First-principles data

crystal & functional & remark & γ$_{GB}$ [J m-2] & excess volume divided by interface area, δV [angstrom] \\
\hline
Σ21 (4-21)[11-2] symmetric tilt grain boundary in bcc Ta & r²SCAN & this method missed its lab check & 1.477 & 0.23 \\